{"formula": "Cu2O", "sg": "Pn-3m", "case": "Mg on Cu's site next to a vacancy of O, charge -1, atom: Cu with 1 O at 1.94 Å and 3 Cu at 2.41 to 2.48 Å, bonded to the defect's own Cu", "xc": "HSE06 ΔSCF on r2SCAN geometries", "remark": "such values missed their lab check, which had only other elements", "Cu 2p core-level shift relative to the perfect crystal [eV]": -0.70}
{"formula": "monoclinic HfO2", "case": "indium–copper complex (In_Hf–Cu_i), charge 0, atom: Cu with 5 O at 1.98 to 2.32 Å, 1 In at 2.46 Å and 2 Hf at 2.66 to 2.80 Å, part of the defect", "xc": "HSE06 ΔSCF on r2SCAN geometries", "remark": "such values missed their lab check, which had only other elements", "ΔE_B(Cu 2p) relative to Cu_Hf (q = -3) [eV]": 2.66}